Computed values

Formula  Symmetry  System  Method  Remark  Result
L11 PtCu  -  under uniaxial strain of +2% in the [0001] direction, other dimensions fixed  MEAM (force field)  -  total energy per atom referenced to zero strain 3.486 meV per atom; applied uniaxial stress (σ > 0 for tension) 3.930 GPa
monoclinic InGaAl2O6  Cm, monoclinic  +1.5% strain applied along the [001] axis  PET-OMat-S (machine-learned potential)  doubtful: it relaxed to a cell whose proportions differ from the given one's by over 8%  total energy per atom referenced to zero strain 1.028 meV per atom; applied uniaxial stress (σ > 0 for tension) 1.604 GPa
NaY2Zn8In  Pmm2  +0.8% uniaxial strain along [001]  CHGNet 0.3.0 (machine-learned potential)  -  total energy per atom referenced to zero strain 0.118 meV per atom; applied uniaxial stress (σ > 0 for tension) 0.228 GPa
GeBi$_{2}$Sb$_{2}$Te$_{7}$  P3m1, No. 156  (0001) plane strained biaxially by -1%  rev-vdW-DF2  -  total energy per atom referenced to zero strain 1.371 meV per atom; ⟨σ$_{∥}$⟩ (tension positive) -0.678 GPa
ZrSnSe$_{4}$  P-3m1, No. 164  (0001) plane strained biaxially by -1.2%  PBE+D3(BJ)  -  total energy per atom referenced to zero strain 3.200 meV per atom; ⟨σ$_{∥}$⟩ (tension positive) -1.620 GPa
TaW2Mo2C5  P3m1  +3% shear strain between [0001] and [1-100]  PET-OMAD-S (machine-learned potential)  -  total energy per atom referenced to zero strain 6.139 meV per atom; shear stress 6.256 GPa
Pb$_{2}$ZrTiO$_{6}$  R3m, No. 160  (0001) plane strained biaxially by -1%  MACE-MPA-0+D3(BJ) (machine-learned potential)  -  total energy per atom referenced to zero strain 2.376 meV per atom; ⟨σ$_{∥}$⟩ (tension positive) -2.803 GPa
W$_{2}$CuAl$_{5}$  P4/mmm, No. 123  +1.6% (110) biaxial strain, out-of-plane dimension fixed  PBE  doubtful: the result may have an error that comes from the set-up or the analysis  total energy per atom referenced to zero strain 8.385 meV per atom
W$_{3}$MoS$_{4}$Se$_{4}$  Cm, No. 8  strained +1.5% in shear between [001] and [010]  PBE+D3(BJ)  -  total energy per atom referenced to zero strain 1.145 meV per atom; shear stress 1.315 GPa
MgHf$_{2}$O$_{5}$  Cmcm, No. 63  uniaxially strained by +1.5% along [001]  PET-OMat-S (machine-learned potential)  -  total energy per atom referenced to zero strain 1.938 meV per atom; applied uniaxial stress (σ > 0 for tension) 3.051 GPa
MgW  Cmmm, No. 65  (010) plane strained biaxially by -2%  PBEsol  doubtful  total energy per atom referenced to zero strain 11.72 meV per atom
ZnSiO3  C2/m  -1.5% uniaxial strain along [010]  PET-OMat-S (machine-learned potential)  -  total energy per atom referenced to zero strain 2.130 meV per atom; applied uniaxial stress (σ > 0 for tension) -4.649 GPa
zincblende InAs  F-43m, No. 216  uniaxially strained by -1% along [001]  r2SCAN  -  total energy per atom referenced to zero strain 0.435 meV per atom; applied uniaxial stress (σ > 0 for tension) -0.490 GPa
Sn$_{2}$GeSiO$_{8}$  I-4, No. 82  (100) plane strained biaxially by -0.75%  PET-OMat-S (machine-learned potential)  -  total energy per atom referenced to zero strain 0.821 meV per atom; ⟨σ$_{∥}$⟩ (tension positive) -1.729 GPa
CuAlAsCl  R3m, No. 160  (0001) plane strained biaxially by -2.4%  PET-OMat-S (machine-learned potential)  -  total energy per atom referenced to zero strain 9.202 meV per atom; ⟨σ$_{∥}$⟩ (tension positive) -2.837 GPa
Sc2AlN3  C2/c  +1% biaxial strain in the (100) plane  PET-MAD-S 1.6 (machine-learned potential)  -  total energy per atom referenced to zero strain 3.348 meV per atom; ⟨σ$_{∥}$⟩ (tension positive) 4.999 GPa
LiNbO$_{3}$  C2/m, No. 12  uniaxially strained by +0.8% along [100]  PBEsol  -  total energy per atom referenced to zero strain 0.241 meV per atom; applied uniaxial stress (σ > 0 for tension) 1.214 GPa
In$_{4}$SbAs$_{3}$  P3m1, No. 156  (0001) plane strained biaxially by -0.8%  PBE  -  total energy per atom referenced to zero strain 1.201 meV per atom; ⟨σ$_{∥}$⟩ (tension positive) -0.783 GPa
TiTa$_{2}$NbC$_{4}$  Cmmm, No. 65  strained +6.75% in shear between [100] and [001]  PET-OMat-S (machine-learned potential)  -  total energy per atom referenced to zero strain 37.69 meV per atom; shear stress 16.49 GPa
Hf$_{3}$NbO$_{8}$  P-4m2, No. 115  (110) plane strained biaxially by +1.6%  r2SCAN  -  total energy per atom referenced to zero strain 6.479 meV per atom; ⟨σ$_{∥}$⟩ (tension positive) 6.079 GPa
CdHgTe$_{2}$  P3m1, No. 156  (0001) plane strained biaxially by +2%  PET-OMat-S+D3(BJ) (machine-learned potential)  -  total energy per atom referenced to zero strain 6.384 meV per atom; ⟨σ$_{∥}$⟩ (tension positive) 1.389 GPa
Cs2AgSbI6  P4/mmm  +3.6% biaxial strain in the (100) plane  SevenNet-l3i5 (machine-learned potential)  -  total energy per atom referenced to zero strain 11.01 meV per atom; ⟨σ$_{∥}$⟩ (tension positive) 0.984 GPa
KNbO3  P4mm  -0.8% biaxial strain in the (001) plane  PBE  -  total energy per atom referenced to zero strain 1.382 meV per atom; ⟨σ$_{∥}$⟩ (tension positive) -1.958 GPa
anatase-type SnO$_{2}$  -  uniaxially strained by +1% along [001]  LDA  -  total energy per atom referenced to zero strain 0.471 meV per atom; applied uniaxial stress (σ > 0 for tension) 1.336 GPa